First-principles data

r2SCAN meta-GGA predicts that a Zn atom (bonded to 4 O at 1.93 to 2.04 Å) in reduced-density amorphous InGaZnO4 (ρ = 4.75 g cm⁻³) (pristine structure from quench run 4) (remark: such values missed their lab check; a learned potential made the glass) has a zinc-67 quadrupolar coupling C_Q of 46.3 MHz and an EFG asymmetry parameter η of 0.20. rev-vdW-DF2 on r²SCAN+rVV10 geometries gives one CO2 molecule in amorphous Si4O5N2 (at one cell's bottleneck, in a ring of 8 Si, 4 N and 4 O atoms, centred 1.93 Å from the nearest atom of the undisturbed glass, closest contact C to O 2.29 Å) (remark: not checked against measurements; a learned potential made the glass; for the intact gas, which may also react with the glass) a percolation barrier for permeation through the glass, measured from the free gas of 3.03 eV and a migration energy E_m (deepest site to the peak of the lowest-barrier path across the glass) of 3.25 eV. DFT (PBEsol) gives the band of the rock of CH3 bonded to N (mixed with the umbrella of CH3 bonded to Si; the highest in wavenumber of 4 such; one mode per cell) at the reacting site after the step SiMe3(NMe2) → SiMe3* + NMe2* on bare AlN(10-10) (computational cell 0.9 nm² in area) (remark: not checked against measurements; the product may have lower forms) a surface-normal component of the infrared intensity per cell of 31 km/mol. scalar-relativistic r²SCAN gives a free pair of neutral titanium and silver atoms (energies in the center-of-mass system, collision at zero impact parameter, lowest state found) (remark: not checked against measurements; r2SCAN's free Ti atom has a configuration that isn't the lowest in CCSD(T)) a closest-approach distance at 1 eV of 1.926 angstrom, a closest-approach distance at 3 eV of 1.795 angstrom, a closest-approach distance at 10 eV of 1.568 angstrom, a closest-approach distance at 30 eV of 1.322 angstrom, a closest-approach distance at 100 eV of 1.049 angstrom and a closest-approach distance at 300 eV of 0.816 angstrom. r²SCAN+rVV10 predicts that an F atom (bonded to C; one of 6 alike) of intact adsorbed hexafluorobutadiene on Co(0001) (clean surface) (1.19 nm⁻² coverage) has a fluorine–carbon bond length of 1.35 angstrom and a height relative to the topmost heavy atom of the surface before adsorption of 2.9 angstrom. PBEsol at r²SCAN's lattice gives a H interstitial in diamond cubic Si (Fd-3m, no. 227) (charge +1, D3d symmetry, local vibrational mode: the only one, an asymmetric Si-H-Si stretch) (remark: rough, as the stretch pulls hard on its neighbours) a harmonic mode frequency ω (64-site supercell, Brillouin zone sampled at one point) of 2079 cm^-1. ωB97X-D3(BJ) predicts that gaseous Hdmap (name: 1-dimethylamino-2-propanol) has a minimum bond length d_min(C–N) of 1.455 angstrom and a longest C–N bond length of 1.461 angstrom. scalar-relativistic r²SCAN predicts that an isolated pair of neutral K and Ta atoms (lowest electronic state found, spin-unrestricted) has a spin-squared expectation value ⟨S²⟩ at 0.7 Å of 2.00, a spin-squared expectation value ⟨S²⟩ at 0.8 Å of 2.01, a spin-squared expectation value ⟨S²⟩ at 0.9 Å of 2.02, a spin-squared expectation value ⟨S²⟩ at 1 Å of 0.00, a spin-squared expectation value ⟨S²⟩ at 1.1 Å of 0.00 and a spin-squared expectation value ⟨S²⟩ at 1.2 Å of 6.01. r²SCAN+rVV10 gives Mg/V co-doped rocksalt AlN with 16.7% Mg and 8.33% V on the cation sites (zero stress, one Al36Mg8V4N48 special quasirandom structure (SQS)) (remark: not checked against measurements) an a-axis lattice parameter of 4.093 angstrom. transition-state theory on optB88-vdW//r²SCAN+rVV10 gives the reaction O-H* + Ru(tmm)(CO)3 → O-Ru(CO)3(tmm·H)* (Ru(tmm)(CO)3 = tricarbonyl(trimethylenemethane)ruthenium) at a full inhibitor layer of butyl(dimethylamino)dimethylsilane (bound by SiMe2(nBu)(NMe2) + H* → SiC6H15* + C2H7N; 2.1 per nm²) on amorphous SiO2 with 4.1 OH per nm² (1.45 nm² cell, gas at 10 Pa) (remark: not checked against measurements; from a constrained structure, not a true saddle; one patch of a glass that a learned potential made; the product can fall back, so it assumes a further step that takes 1 s; the slab has a lower form; with estimated vibrations) a log10 of net reaction events per site per second at 150 °C, disregarding competing reactions of -15.2, a log10 of net reaction events per site per second at 250 °C, disregarding competing reactions of -15.0 and a log10 of net reaction events per site per second at 350 °C, disregarding competing reactions of -14.9. HSE06 ΔSCF on r²SCAN geometries predicts that amorphous InGaZnO_x (In/Ga/Zn molar ratio 2/1/2) (undefected) (remark: such values missed their lab check; a learned potential made the glass) has a change in the mean binding-energy difference O 1s less Ga 2p (relative to crystalline β-Ga2O3, mean over 4 quenched samples) of -0.34 eV, a change in the mean binding-energy difference O 1s less Ga 2p (relative to crystalline β-Ga2O3, lowest of 4 quenched samples) of -0.43 eV, a change in the mean binding-energy difference O 1s less Ga 2p (relative to crystalline β-Ga2O3, highest of 4 quenched samples) of -0.27 eV, a 1 × standard deviation of the change in the average binding-energy difference, O 1s minus Ga 2p, over 4 melt-quenched models of 0.07 eV, a change in the mean binding-energy difference O 1s less In 3d (relative to crystalline In2O3, mean over 4 quenched samples) of 0.01 eV and a change in the mean binding-energy difference O 1s less In 3d (relative to crystalline In2O3, lowest of 4 quenched samples) of -0.05 eV. r²SCAN + Boltzmann transport gives Ni3Sn (Pmmn) (with the a axis shorter than b) (remark: this method missed its lab check) an EMFP at 295 K, ∥ a (ρλ product / phonon-limited resistivity) of 12.7 nm, an electron mean free path λ along b at 295 K, from the ρλ product and the phonon-limited resistivity of 13.7 nm, an EMFP at 295 K, ∥ c (ρλ product / phonon-limited resistivity) of 12.8 nm, an a-axis electron mean free path at 295 K (current-weighted average) of 13.7 nm, a current-weighted electron MFP along b at 295 K of 14.3 nm and a λ_e along c (current-weighted, T = 295 K) of 13.7 nm.